Computed values

formula  symmetry  case  observed  method  result
Bi2 Ge1 O5  Cmc21  -  Bi2 Ge1 O5 (orthorhombic, Cmc21): optical gap = 3.35 eV (powder, nanostructure, from absorption edge near 370 nm, nanosheet microflowers, UV-vis diffuse reflectance)  DFT-PBEsol  calculated smallest direct gap 2.53 eV; calculated band gap including spin-orbit coupling 2.10 eV
lithium niobite  P63/mmc  temperature: 300, grain: 20  -  Boltzmann equation in PET-MAD, on a structure that the potential relaxed and DFT didn't  wave-like tunneling fraction of κ_L at 300 K from the Boltzmann transport equation with a machine learning potential 1.30 %; 4-phonon scattering normalised by total scattering for heat-transporting modes at 300 K (phonon Boltzmann equation, MLFF) 12.5 %; Λ at κ_cum/κ_L = 0.5 (MLP-based phonon BTE, 300 K) 16.6 nm; lattice thermal conductivity κ_a at 300 K (Boltzmann transport, ML potential) 18.01 W m-1 K-1; phononic thermal conductivity κ_ph parallel to the crystallographic b axis at 300 K from the BTE with a machine learning potential (MLP) 18.01 W m-1 K-1; c-axis lattice thermal conductivity at 300 K from the Boltzmann transport equation with a machine-learned potential 4.94 W m-1 K-1
Co3 Li1 Ni4 Si14  R3  (3-1-24) slab, without spin polarization  -  DFT-r2SCAN  surface formation energy 1.43 J/m^2
CdSi5As2  P-4m2  -  -  r2SCAN+rVV10  heat of formation -0.04 eV per atom